First-principles data

* NiCuAl [I4mm]: PET-OMat-S (machine-learned potential) Voigt–Reuss–Hill shear modulus 39.76 GPa, Young's modulus E in the Hill approximation 109.5 GPa, elastic constant C11 159.6 GPa, elastic constant C12 154.5 GPa, elastic constant C13 132.3 GPa, elastic constant C33 182.6 GPa